We ran r²SCAN on Ga on Ge's site next to P on Ge's site in diamond-cubic Ge (Fd-3m) (at the measured lattice, charge 0) and found that its Ge Bader charge (mean of 3 atoms, 3.0 Å from defect centre) is 0.16 e, its Ge Bader charge (mean of 3 atoms, 3.1 Å from defect centre) is -0.09 e, its Ge Bader charge (mean of 5 atoms, 4.1 Å from defect centre) is 0.00 e, its Ge Bader charge (mean of 2 atoms, 4.2 Å from defect centre) is 0.00 e and its Ge Bader charge (mean of 3 atoms, 5.0 Å from defect centre) is 0.00 e.
When germanium diffusion via vacancies in hexagonal TaN (P-62m) (substitutional on the Ta site, paired with V_Ta) is calculated with r²SCAN (remark: a structure wasn't relaxed in its final electronic state), the QTAIM charge of Ge in the ground-state configuration is 0.56 e, the magnetic moment of Ge in the lowest-energy state is 0 μ_B, the relaxation volume in the lowest-energy state is -2.4 Å3 and the shortest Ge–N interatomic distance in the most stable configuration is 2.01 angstrom.
We ran r2SCAN on r2SCAN+rVV10 geometries on a surface Ge atom (bonded to H and 2 Ge, and to F of the adsorbate; 1.4 Å below the adsorbate-free surface's top heavy atom) beside reacted XeF2 (split into Xe (with no bond to the surface), F (on Ge) and F (on Si)) on Si0.5Ge0.5(100) with every Si–Ge dimer saturated by OH (on Si) and H (on Ge), adjacent dimers in a row oppositely oriented (coverage 0.82 × 10¹⁴ cm⁻²) (remark: one random arrangement of the alloy; other products may be lower) and found that its Bader charge on Ge in the ground state is 0.90 e and its Ge Bader charge (core-hole state, incl. hole charge) is 0.78 e.
When Ge_i in amorphous AlN (charge state 0, averaged over cells) is calculated with r²SCAN (remark: a learned potential made the glass), the q_Bader(Ge) at the starting point of migration is -0.34 e, the initial-state total magnetic moment for migration is 0.0 μ_B, the first-neighbor distance of Ge at the starting point of the migration path is 1.93 angstrom and the E_strain of the glass (initial state of migration) is 4.27 eV.